{"formula": "vapor-phase oxidative addition (OA) step CoCl2 + CH3CH2I → Co(C2H5)Cl2I", "xc": "PBE0-D3(BJ)//ωB97X-D3(BJ)", "remark": "the same calculation in ωB97M-V missed its lab check on activation energies; the saddle lies below the product; backside and radical paths weren't searched", "Δ‡H at 298 K (quartet path, vs. separated reactants) [kJ/mol]": 57.9}
{"formula": "zincblende AlAs", "sg": "F-43m", "case": "(O_As–C_As) defect complex, charge 0", "xc": "r2SCAN", "remark": "such values missed their lab check, which had only other elements; one k-point can split like atoms by about 0.3 eV", "initial-state ΔBE(Al 2p) vs. defect-free crystal (single atom at r = 1.9 Å from defect center) [eV]": 0.40, "Al 2p core-electron binding energy shift ΔCEBE referenced to defect-free bulk (initial-state model, mean of 2 atoms at a distance of 2.8 Å from the defect centre) [eV]": 0.74, "Al 2p core-electron binding energy shift ΔCEBE referenced to defect-free bulk (initial-state model, mean of 2 atoms at a distance of 2.9 Å from the defect centre) [eV]": -0.05, "initial-state ΔBE(Al 2p) vs. defect-free crystal (single atom at r = 3.8 Å from defect center) [eV]": 0.78, "initial-state ΔBE(Al 2p) vs. defect-free crystal (single atom at r = 4.0 Å from defect center) [eV]": -0.15, "initial-state ΔBE(Al 2p) vs. defect-free crystal (single atom at r = 4.2 Å from defect center) [eV]": -0.09}
{"formula": "diamond-cubic Ge", "sg": "Fd-3m", "case": "vanadium at an interstitial site, at the measured lattice, charge +1, spin 2, about Td symmetry, nucleus: Ge with 4 Ge at 2.45 Å, 4.71 Å from the atom with the most spin, mean of 12 alike", "xc": "PBEsol on HSE06 geometries", "remark": "not a gapped ground state in this method; the isotropic part lacks core polarization", "a_iso(⁷³Ge) [MHz]": -2.47, "anisotropic ⁷³Ge hyperfine coupling constant b (A∥ = a + 2b) [MHz]": 0.05}
{"formula": "adsorbed CH3O on Mo(321) with preadsorbed Cl at 7.2 atoms/nm²", "case": "1.11 nm² cell", "xc": "r2SCAN+rVV10//rev-vdW-DF2", "remark": "the same calculation in rev-vdW-DF2 missed its lab check on clean surfaces", "formation energy (gas-phase references: CH4, H2O, H2) [eV]": -0.48, "adsorption energy penalty vs. the clean surface (positive = weaker binding) [eV]": 0.41}
{"formula": "α-GaN", "case": "(F_i–Zn_Ga) defect complex, charge -1, spin 1/2, about Cs symmetry, nucleus: Ga with 4 N at 1.95 to 1.96 Å, 2.68 Å from the atom with the most spin", "xc": "r2SCAN on HSE06 geometries", "e²qQ/h for ⁶⁹Ga [MHz]": 5.27, "spin density integrated over the atom's Voronoi cell [electrons]": -0.002}
{"formula": "indium zinc oxide (amorphous, 1 In per 2 Zn)", "case": "H atom (neighbours Zn at 1.68 Å (which has 3 O), In at 1.87 Å (4 O), Zn at 1.97 Å (4 O); nearest O at 2.46 and 2.52 Å) at an O vacancy holding one H (charge +1; as H on metal; the missing O was bonded to 1 In and 3 Zn; nearest metals Zn at 1.7 Å, In at 1.9 Å, Zn at 2.2 Å, Zn at 2.7 Å and In at 3.3 Å)", "xc": "HSE06 on r2SCAN geometries", "remark": "such values missed their lab check, which had only other elements; a learned potential made the glass; the sign means little, as η is near 1", "nuclear quadrupole coupling constant C_Q of ²H [MHz]": -0.052, "asymmetry parameter of the nuclear quadrupole interaction": 0.96}
{"formula": "clean (10-10) surface of InN", "case": "reaction SiH4(g) → SiH3* + H* (dissociative adsorption; SiH3 goes to the In atom and H to the N atom) at two top atoms that face each other across a trough (bare In and bare N), 1.61 nm² cell", "xc": "r2SCAN+rVV10", "Bader charge of the reacting In atom at the transition state [e]": 1.48, "Bader charge of the reacting N atom at the transition state [e]": -1.41, "Bader charge of the reacting Si atom at the transition state [e]": 2.08, "Bader charge of the reacting H atom at the transition state [e]": -0.10}
{"formula": "monoclinic ZrO2", "sg": "P21/c", "case": "Al on Zr's site next to N on O's site, charge +1, spin 1/2, on the O site with 3 Zr at a mean 2.09 Å, about C1 symmetry, nucleus: O with 3 Zr at 2.03 to 2.19 Å, 2.84 Å from the atom with the most spin", "xc": "HSE06", "remark": "this charge is never the stable one", "¹⁷O hyperfine coupling (Axx + Ayy + Azz)/3 [MHz]": -6.27, "anisotropic part b of the ¹⁷O hyperfine interaction (A∥ = a_iso + 2b) [MHz]": -3.11, "eQV_zz/h at the ¹⁷O nucleus [MHz]": 0.81, "nuclear quadrupole coupling asymmetry η": 0.71, "spin density integrated over the atom's Voronoi cell [electrons]": 0.018, "net s-electron spin within the atom's projector augmented-wave sphere [electrons]": 0.001}
{"formula": "bare Al(100)", "case": "one impact of a neutral 25 eV Ar atom, incident along the normal, aimed at a point 0.1 Å from the highest Al atom, on a line that passes 0.10 Å from Al at the top and 1.90 Å from Al 2.1 Å below the top, slab at 0 K, depths below the host's highest atom, negative above it", "xc": "r2SCAN molecular dynamics", "remark": "one trajectory, not a mean", "nearest-neighbor distance dNN of the projectile at 63.2 fs [Å]": 2.95, "nearest-neighbor distance dNN of the projectile at 105.3 fs [Å]": 3.14, "nearest-neighbor distance dNN of the projectile at 147.7 fs [Å]": 3.28, "nearest-neighbor distance dNN of the projectile at 190.6 fs [Å]": 3.30, "nearest-neighbor distance dNN of the projectile at 245.1 fs [Å]": 3.57, "nearest-neighbor distance dNN of the projectile at 268.5 fs [Å]": 3.91}
{"formula": "pristine monoclinic HfO2(-111)", "case": "N atom (in C2H6N; bonded to 2 C, and to Hf of the surface; N-C 1.47 Å, N-surface Hf 2.14 Å) of the adsorbed product of the step Hf(NMe2)3* → Hf(NMe2)2* + NMe2* (earlier: Hf(NMe2)4 dissociates at its bond to NMe2), coverage 0.76 per nm²", "xc": "HSE06 ΔSCF on r2SCAN+rVV10 geometries", "remark": "not checked against measurements; the product may have lower forms", "N 1s XPS chemical shift vs. N bonded to 2 C and one Hf in gaseous tetrakis(dimethylamido)hafnium [eV]": 0.03}
{"formula": "Si-doped InSb (F-43m, 2.3×10²⁰ cm⁻³, 1.56% of In sites substituted)", "case": "periodic array of neutral dopants, at the undoped r2SCAN+rVV10 lattice, no spin-orbit coupling", "xc": "r2SCAN", "remark": "not checked against measurements; the band is ill-defined at some k-points; the sampled k-points may miss some valleys", "penetration of the Fermi level into the conduction band [eV]": 0.879}
{"formula": "aqueous [Ce(C6H4NO2)(H2O)7]²⁺", "case": "capped square antiprismatic, doublet, ligand bound by 1 carboxyl O and 1 ring N; ligand, in any protonation state: picolinate", "xc": "B3LYP-D4/C-PCM with no outer waters", "harmonic frequency of the highest-energy normal mode [cm⁻¹]": 3846}
{"formula": "hexagonal La2O3", "sg": "P-3m1", "case": "(O_i–Zr_La) defect complex, charge +1, at a 6-fold site of O, C1 symmetry, local vibrational mode: the only one found about its light atoms, mainly a stretch of O-O", "xc": "r2SCAN", "remark": "its lab check passed, but had no case like this", "harmonic frequency [cm⁻¹]": 917, "harmonic wavenumber after ¹⁶O → ¹⁸O isotopic substitution of the defect's oxygen [cm⁻¹]": 891, "localized-mode frequency in the harmonic approximation with an O at 1.46 Å from the defect's O labeled as ¹⁸O rather than ¹⁶O [cm⁻¹]": 892}
{"formula": "CH3CH(CH3)OH* → CH3CH(CH3)O* + H* on Ru(0001) with 1.9 chd per nm²", "case": "1.59 nm² cell, chd: 1,3-cyclohexadiene", "xc": "harmonic transition-state theory on rev-vdW-DF2", "remark": "this method missed its lab check on clean surfaces' barriers; may be too fast, as any rise to the separated fragments isn't counted", "log10 of the forward rate constant in s⁻¹ at 200 °C": 9.9, "log10 of the forward rate constant in s⁻¹ at 300 °C": 10.4, "log10 of the forward rate constant in s⁻¹ at 400 °C": 10.8}
{"formula": "W_i in amorphous Si3N4", "case": "charge 0, mean over cells", "xc": "DD-PBE0 on r2SCAN geometries", "remark": "not checked against measurements; a learned potential made the glass; the guest binds to a flaw of the glass in some cells; a saddle is unconfirmed; a lower path may be missing; the glass settles at the lowest site, which raises the barrier", "ΔE‡ for 10 Å migration from the lowest-energy site [eV]": 5.28}
{"formula": "rearranged form of fluorinated β-Ga2O3(010), with terminal F and bridging F", "case": "recoil ejection of O from the surface, kick 50° from the outward normal at a random open azimuth to the O atom, which has 3 O-Ga bonds to the surface and lies 1.75 Å below the highest atom, 1.37 nm² cell at 0 K", "xc": "r2SCAN", "mean O–Ga anchoring bond length, pre-kick [Å]": 1.89, "QTAIM charge of the kicked O atom prior to the kick [e]": -1.27, "average Bader charge on the bonded Ga neighbours prior to recoil [e]": 2.00}
{"formula": "clean (110) surface of tungsten", "case": "surface W atom (bonded to 10 W, and to Se of the adsorbate; level with the adsorbate-free surface's top heavy atom; one of 3 alike) beside reacted H2Se (split into Se (on W) and 2 × H (on W)), coverage 0.88 per nm²", "xc": "RPBE ΔSCF on r2SCAN+rVV10 geometries", "remark": "its lab check passed, but had no case like this; other products may be lower", "W 4f7/2 BE (vs. EF, one-point calibration to experiment) [eV]": 31.23, "W 4f7/2 chemical shift referenced to the substrate's own W 4f7/2 line [eV]": -0.16}
{"formula": "In2O3 in the amorphous phase", "case": "O atom (neighbours In at 2.05 Å (which has 4 O), In at 2.14 Å (4 O), In at 2.24 Å (6 O), In at 2.51 Å (6 O); 1.92 Å from the defect) at an O vacancy with one H 3.8 Å away (charge -1; as H on metal; the missing O was bonded to 3 In; the metals nearest to the vacant site are In at 1.8 Å, In at 1.9 Å, In at 2.2 Å, In at 3.5 Å and In at 3.5 Å)", "xc": "HSE06 ΔSCF on r2SCAN geometries", "remark": "not checked against measurements; a learned potential made the glass; it may ionize in a larger cell; metals trap two of the electrons, and in HSE06 such forms are almost never as stable as charge +1; without the cell's charged background, about 0.2 eV higher per unit of positive charge", "XPS chemical shift ΔEb of the O 1s level relative to its mean in the defect-free film [eV]": -0.34}
{"formula": "amorphous In-Ga-Zn oxide (In:Ga:Zn = 3:1:1)", "case": "In atom (bonded to 5 O; 3.99 Å from the defect) at an O vacancy holding one H (charge -1; as H on metal; the missing O was bonded to 4 In; nearest metals In at 2.2 Å, In at 2.3 Å, In at 2.5 Å, In at 2.6 Å and Ga at 3.5 Å)", "xc": "LAK on r2SCAN geometries", "remark": "such values missed their lab check, which had only other elements; a learned potential made the glass; it may ionize in a larger cell; metals trap two of the electrons, and in HSE06 such forms are almost never as stable as charge +1", "¹¹⁵In quadrupole coupling C_Q (eQV_zz/h) [MHz]": 165}
{"formula": "diamond (C)", "case": "(S_C–N_C) defect complex, in its lowest form at each charge", "xc": "r2SCAN", "lowest principal value of the force dipole tensor at defect charge q = +2, Fermi level at the top of the valence band (positive when it dilates the crystal) [eV]": 19.5, "middle eigenvalue of the elastic dipole tensor, charge state +2, EF at the valence band maximum (positive for lattice expansion) [eV]": 19.5, "elastic dipole tensor, max. principal value (q = +2, EF at VBM, > 0 for expansion) [eV]": 37.5}
{"formula": "layered hexagonal (held flat) ZnO with Ce on 4.17% of the cation sites and compensating vacancies on 4.17% of the cation sites", "case": "stress-free, one quasi-random Zn44Ce2O48 cell", "xc": "HSE06 on r2SCAN+rVV10 geometries", "remark": "not checked against measurements", "energy relative to the wurtzite phase [meV per formula unit]": 134.0}
{"formula": "Ti–O bond cleavage by H3PO4 in the titanium silicate cluster model Ti(OH)3-OSi(OH)3 in aqueous solution", "case": "3 further explicit waters, etchant at 1 mol/L, a path on which the metal first binds the new group", "xc": "LC-ωPBE-D3(BJ)/SMD//B3LYP-D4", "remark": "this method missed its lab check; the metal has fewer neighbors than in many solids, so may react far more easily than its film; the metal may hold too few waters; ωB97M-V's barriers on metals are below measured ones; forms with a further bridge, which can be much lower, were left out", "free energy of activation ΔG_act (25 °C, max. rise from reactants or any prior minimum) [kJ/mol]": 42.5, "log10 of the Eyring rate constant per bond (s⁻¹) at 25 °C and 1 M etchant": 5.3}
{"formula": "surface decomposition of Ni(C2H5)Cl* to Ni(C2H4)Cl* + H* on the Al termination of Ni2Al3(10-11)", "xc": "harmonic transition-state theory on optB88-vdW//rev-vdW-DF2", "remark": "the same calculation in rev-vdW-DF2 missed its lab check on barriers; the barrier may be too low, as DFT didn't follow the whole path", "log10 of the forward rate constant in s⁻¹ at 200 °C": 9.3, "log10 of the forward rate constant in s⁻¹ at 300 °C": 9.9, "log10 of the forward rate constant in s⁻¹ at 400 °C": 10.4}
{"formula": "free-standing ZrO2 slab (parent phase: monoclinic P21/c, orientation: (-111), cation layers: 6)", "case": "bare, doped with 1 Y for Zr and 1 interstitial H per 44 Å² cell, dopants in the outermost cation layer", "xc": "r2SCAN+rVV10", "remark": "not checked against measurements", "solution energy, taking up bixbyite Y2O3 and H2O and giving off monoclinic ZrO2 [eV per Y]": -1.615, "vacuum-level step change ΔΔE_vac (doped minus undoped, dopant side minus opposite side) [eV]": -0.84}
{"formula": "gas-phase abstraction Co(EtCp)2 + OH → Co(cyclo[C(CH2CH2)CHCHCHCH])(EtCp) + H2O", "xc": "PBE0-D3(BJ)//ωB97X-D3(BJ)", "remark": "the same calculation in ωB97M-V missed its lab check on activation energies", "activation enthalpy at 298 K relative to the separated reactants on the triplet surface [kJ/mol]": -20.0}
{"formula": "adsorbate-free (100) surface of Si0.5Ge0.5 with p(2×2)-ordered tilted dimers", "case": "intact adsorbed acetylacetone (enol), coverage 0.82 per nm²", "xc": "r2SCAN on r2SCAN+rVV10 geometries", "remark": "one random arrangement of the alloy", "change in the vacuum energy level from the adsorbate-free to the adsorbate-covered surface [eV]": -0.41}
{"formula": "Al2Au", "sg": "Fm-3m", "case": "unsupported (111) film with a thickness of 1.04 nm, made, 9 atomic layers, both faces Al-terminated and cut 0.87 Å above the next Au layer, 300 K, current along [10-1]", "xc": "PBEsol on rescaled r2SCAN geometries", "remark": "not checked against measurements", "ballistic conductance per unit width for a Fermi level shift of -0.2 eV [G₀/nm]": 9.81, "ballistic conductance per unit width for a Fermi level shift of -0.1 eV [G₀/nm]": 8.97, "ballistic conductance per unit width for a Fermi level shift of +0.1 eV [G₀/nm]": 9.21, "ballistic conductance per unit width for a Fermi level shift of +0.2 eV [G₀/nm]": 7.74}
{"formula": "α-cristobalite SiO2(101) with 4.9 single silanols per nm²", "case": "band of the Si-O stretch of OH bonded to Si (mixed with the bend of OH bonded to Si; motion of the slab's own bonds; one mode per cell) at the reacting site before the step Hf-O-H* + Hf(NMe2)4 → Hf-O-Hf(NMe2)3* + HNMe2 (earlier: HfCl4 binds at O-H and loses Cl as HCl, then H2O replaces the grafted group's Cl with OH, releasing HCl (three times)), 1.6 nm² cell", "xc": "PBEsol", "remark": "not checked against measurements; rough, from few k-points", "in-plane IR intensity per cell (x + y) [km/mol]": 68}
{"formula": "threefold-coordinated Ge atom with one dangling bond and three Ge neighbours, near the interface between Al2O3 and Ge(001)", "case": "0.6 Å into the Ge from interface 2, the lower (001) face of Ge against Al2O3, total charge 0, reaction: among the atoms of Ge• + HCl, a step that breaks O-Al, Al-Cl, O-H and Al-Cl and forms Ge-Cl, Ge-H and Al-O", "xc": "r2SCAN", "remark": "one path at one site in one model; a more direct path may be much lower; more than one step, with one saddle converged; only H's modes are counted; not checked against measurements", "zero-point energy correction to the forward activation energy, with hydrogen [eV]": -0.186, "zero-point energy correction to the forward activation energy, with deuterium [eV]": -0.131, "zero-point correction to the reverse barrier with hydrogen [eV]": -0.086, "zero-point energy correction to the reverse barrier for deuterium [eV]": -0.061, "zero-point vibrational energy (ZPVE) correction to the energy of reaction, with H [eV]": -0.100, "ZPE(final state) − ZPE(initial state), D isotope [eV]": -0.071}
{"formula": "a free-standing (001) film of 6 cation layers cut from polar orthorhombic (Pca21) ZrO2", "case": "polar axis c, 1×2 cell, with 2 × (OH⁻ added on the positive face and H⁺ added on the negative face), doped with 2 Sm for Zr and 1 O vacancy per 53 Å² cell, dopants in the middle layers", "xc": "r2SCAN on r2SCAN+rVV10 geometries", "remark": "not checked against measurements; the doped film is only metastable; includes a rearrangement of a face; sensitive to the arrangement of H; its sign can depend on which middle layer the dopants took", "vacuum-level step change ΔΔE_vac (doped minus undoped, positive minus negative side of the polarisation) [eV]": -1.41}
{"formula": "zincblende ZnS", "case": "Ag_Zn center, in its lowest form at each charge", "xc": "r2SCAN", "remark": "not checked against measurements", "V_rel (q = +1, EF = VBM) [Å3]": 7.3, "relaxation volume ΔV_rel of the +1 charge state, Fermi energy at the conduction band edge [Å3]": 16.6, "lower bound over defect orientations of the formation energy change per unit tensile biaxial strain in the (001) plane, charge +1, Fermi level at VBM [meV/%]": -50, "(dE_f/dε_∥)_max over orientations, (001) biaxial strain, tension positive, q = +1, EF = E_VBM [meV/%]": -18, "strain derivative of the defect formation energy for uniaxial stress along [110] (tensile strain positive), charge state +1, EF at the VBM, minimum over defect orientations [meV/%]": -26, "strain coefficient of the formation energy (tension positive) for uniaxial loading along [110] with free lateral relaxation, most positive over orientations, charge +1, Fermi level at EV [meV/%]": -9}
{"formula": "cuprite (Cu2O)", "case": "Rh_Cu center, with the pure elements as reservoirs", "xc": "r2SCAN with HSE06 band edges", "remark": "not checked against measurements", "formation energy with the Fermi level at midgap [eV]": 1.22, "stable charge state q at midgap EF [e]": 0.00}